Calculated properties

## boron nitride, nanosheet, +1.2% uniaxial strain along the shortest lattice vector
DFT-LDA results
ionisation energy: 6.1 eV

## NbS$_{2}$Cl$_{2}$, nanosheet, using the NbS$_{2}$Br$_{2}$ cell parameters
HSE06@PBE results
ionisation energy: 6.0 eV

## NiMnP$_{2}$S$_{6}$, nanosheet, +2% uniaxial strain along the shortest lattice vector
DFT (PBE) results
ionisation energy: 5.4 eV

## ordered In$_{0.5}$Ga$_{0.5}$O, nanosheet
DFT (PBE) results
remark: doubtful
ionisation energy: 6.3 eV

## Zr$_{3}$S$_{2}$Se$_{4}$, nanosheet
DFT (PBEsol) results
ionisation energy: 5.7 eV

## ZrS2, sheet
HSE06 hybrid DFT results
ionisation energy: 7.0 eV

## GaSe, sheet
DFT (PBEsol) results
ionisation energy: 5.9 eV

## bismuth(III) telluride, nanosheet
HSE06@PBE results
ionisation energy: 5.7 eV